Calculated properties

At the r2SCAN-D4//ωB97X-D3(BJ) level, the gas-phase dissociative ionization e⁻ + Pt(CO)2(NCMe) → Pt(CO)(NCMe)⁺ + CO + 2 e⁻ (NCMe: acetonitrile) (remark: not checked against measurements) shows a thermochemical threshold at 0 K of 8.94 eV. According to PBE0-D3(BJ)//ωB97X-D3(BJ), the gas-phase dissociative ionization e⁻ + TiCl(OEt) → TiCl⁺ + OEt + 2 e⁻ (remark: not checked against measurements; a structure keeps a stray imaginary mode) has a thermochemical threshold at 0 K of 11.67 eV. At the B2GP-PLYP-D3(BJ)//ωB97X-D3(BJ) level, electron-impact production of F⁺ from gaseous CoF with neutral Co and 2 free electrons in the final state (remark: not checked against measurements; a ground state's spin is unsure) shows a thermochemical threshold at 0 K of 21.64 eV. According to ωB97M-V//ωB97X-D3(BJ), the reaction CF3CH2OCF2CHF2(g) + e⁻ → CHF2CF2O⁺(g, rearranged) + CF3CH2(g) + 2e⁻ (parent molecule: 1,1,2,2-tetrafluoroethyl 2,2,2-trifluoroethyl ether) has a thermochemical threshold at 0 K of 11.28 eV. At the ωB97M-V//ωB97X-D3(BJ) level, the gas-phase ion-pair formation e⁻ + InH2Ph → InHPh⁺ + H⁻ + e⁻ (remark: not checked against measurements) shows a thermochemical threshold at 0 K of 8.45 eV. According to PBE0-D3(BJ)//ωB97X-D3(BJ), the electron-induced dipolar dissociation of gaseous SbHBr into Br⁻ and SbH⁺ (remark: not checked against measurements) has a thermochemical threshold at 0 K of 8.14 eV. At the PBE0-D3(BJ)//ωB97X-D3(BJ) level, the gas-phase ion-pair formation e⁻ + MgH(iPr) → MgH⁻ + iPr⁺ + e⁻ (remark: not checked against measurements) shows a thermochemical threshold at 0 K of 8.56 eV. According to ωB97M-V//ωB97X-D3(BJ), the gas-phase dissociative ionization e⁻ + SiF3(OMe) → SiF3⁺ + OCH3 + 2 e⁻ (remark: not checked against measurements) has a thermochemical threshold at 0 K of 14.39 eV. According to CCSD(T)//ωB97X-D3(BJ), electron-impact ionization of InO(OH)(g) with fragmentation (ion: InO⁺ as weakly associated fragments, neutral: OH, outgoing electrons: 2) (remark: not checked against measurements; a large triples correction) has a thermochemical threshold at 0 K of 11.99 eV. According to B2GP-PLYP-D3(BJ)//ωB97X-D3(BJ), the gas-phase reaction e + RuFCl3 → RuFCl2 + Cl⁺ + 2e (remark: not checked against measurements; a ground state's spin is unsure; an electronic state is unsure) has a thermochemical threshold at 0 K of 15.36 eV. At the ωB97M-V//ωB97X-D3(BJ) level, the electron-induced dipolar dissociation of gaseous MoSF3 into F⁻ and MoSF2⁺ (remark: not checked against measurements) shows a thermochemical threshold at 0 K of 10.25 eV. According to PBE0-D3(BJ)//ωB97X-D3(BJ), the gas-phase dissociative electron attachment e⁻ + AsH2(vinyl) → AsH(vinyl)⁻ + H (remark: not checked against measurements) has a thermochemical threshold at 0 K of 1.62 eV. At the CCSD(T)//ωB97X-D3(BJ) level, the gas-phase dissociative electron attachment e⁻ + Ru(CO)(CNMe) → Ru(CNMe)⁻ + CO (CNMe: methyl isocyanide) (remark: not checked against measurements; some of this molecule's thresholds have a large triples correction; a ground state's spin is unsure; spin-contaminated) shows a thermochemical threshold at 0 K of 0.98 eV. At the B2GP-PLYP-D3(BJ)//ωB97X-D3(BJ) level, the gas-phase dissociative ionization e⁻ + NiMe → Ni + CH3⁺ + 2 e⁻ (remark: not checked against measurements; the double hybrid and the other functionals disagree; spin-contaminated) shows a thermochemical threshold at 0 K of 11.41 eV. According to PBE0-D3(BJ)//ωB97X-D3(BJ), the gas-phase dissociative ionization e⁻ + SbH2(NMe2) → SbH2⁺ + NMe2 + 2 e⁻ (remark: not checked against measurements) has a thermochemical threshold at 0 K of 10.67 eV. According to r2SCAN-D4//ωB97X-D3(BJ), the gas-phase dissociative electron attachment e⁻ + ZnCpCl → ZnCp + Cl⁻ (remark: not checked against measurements) has a thermochemical threshold at 0 K of 0.76 eV. At the r2SCAN-D4//ωB97X-D3(BJ) level, the electron-induced dipolar dissociation of gaseous SiFCl2 into F⁻ and SiCl2⁺ (remark: not checked against measurements) shows a thermochemical threshold at 0 K of 10.93 eV. According to PBE0-D3(BJ)//ωB97X-D3(BJ), Nb(NH2)⁻ formation through loss of neutral NH2 in DEA to gaseous Nb(NH2)2 (remark: not checked against measurements) has a thermochemical threshold at 0 K of 3.48 eV. According to ωB97M-V//ωB97X-D3(BJ), Rh(CO)2⁻ formation through loss of neutral SiH3 in DEA to gaseous Rh(SiH3)(CO)2 (remark: not checked against measurements) has a thermochemical threshold at 0 K of 1.10 eV. At the CCSD(T)//ωB97X-D3(BJ) level, the gas-phase dissociative ionization e⁻ + SnOBr → SnO + Br⁺ + 2 e⁻ (remark: not checked against measurements) shows a thermochemical threshold at 0 K of 12.80 eV. At the PBE0-D3(BJ)//ωB97X-D3(BJ) level, the gas-phase dissociative ionization e⁻ + AsH2(SiH3) → AsH(SiH3)⁺ (rearranged) + H + 2 e⁻ (remark: not checked against measurements) shows a thermochemical threshold at 0 K of 11.08 eV. At the r2SCAN-D4//ωB97X-D3(BJ) level, the gas-phase dissociative ionization e⁻ + SnMe3(OAc) → SnMe3 + OAc⁺ (rearranged) + 2 e⁻ (remark: not checked against measurements) shows a thermochemical threshold at 0 K of 11.79 eV. At the B2GP-PLYP-D3(BJ)//ωB97X-D3(BJ) level, dissociative electron capture by gaseous FeCl(CO)3 to give Fe(CO)3⁻ and atomic chlorine (remark: not checked against measurements; a ground state's spin is unsure; spin-contaminated) shows a thermochemical threshold at 0 K of 2.07 eV. According to r2SCAN-D4//ωB97X-D3(BJ), the gas-phase dissociative electron attachment e⁻ + TiOCl → TiO + Cl⁻ (remark: not checked against measurements) has a thermochemical threshold at 0 K of 0.99 eV. According to PBE0-D3(BJ)//ωB97X-D3(BJ), the gas-phase ion-pair formation e⁻ + AlH2(OH2) → AlH(OH2)⁺ + H⁻ + e⁻ (remark: not checked against measurements) has a thermochemical threshold at 0 K of 8.47 eV. At the ωB97M-V//ωB97X-D3(BJ) level, the gas-phase dissociative ionization e⁻ + TeHPh → TeH⁺ + Ph + 2 e⁻ (remark: not checked against measurements) shows a thermochemical threshold at 0 K of 11.71 eV. According to r2SCAN-D4//ωB97X-D3(BJ), the gas-phase dissociative ionization e⁻ + AsH2(SMe) → AsH(SMe) + H⁺ + 2 e⁻ (remark: not checked against measurements) has a thermochemical threshold at 0 K of 16.33 eV. At the ωB97M-V//ωB97X-D3(BJ) level, the gas-phase reaction e + SeCl(NCO) → NCO⁺ + SeCl + 2e (remark: not checked against measurements) shows a thermochemical threshold at 0 K of 14.10 eV. At the r2SCAN-D4//ωB97X-D3(BJ) level, the gas-phase dissociative ionization e⁻ + SeCl(NHMe) → Se(NHMe)⁺ + Cl + 2 e⁻ (remark: not checked against measurements) shows a thermochemical threshold at 0 K of 10.73 eV. According to PBE0-D3(BJ)//ωB97X-D3(BJ), the gas-phase dissociative ionization e⁻ + CoCl2(PH3) → CoCl2 + PH3⁺ + 2 e⁻ (remark: not checked against measurements) has a thermochemical threshold at 0 K of 10.48 eV. According to r2SCAN-D4//ωB97X-D3(BJ), the gas-phase dissociative ionization e⁻ + SiMe2(SH) → SiMe(SH) + CH3⁺ + 2 e⁻ (remark: not checked against measurements) has a thermochemical threshold at 0 K of 12.44 eV. According to ωB97M-V//ωB97X-D3(BJ), the gas-phase dissociative electron attachment e⁻ + MnCl2 → MnCl + Cl⁻ (remark: not checked against measurements) has a thermochemical threshold at 0 K of 1.02 eV.